* InSe, sheet: DFT-PBEsol ionization potential 6.01 eV
* In4Se3S, sheet, +2.4% biaxial strain in its plane: DFT-PBE (remark: doubtful) ionization potential 5.86 eV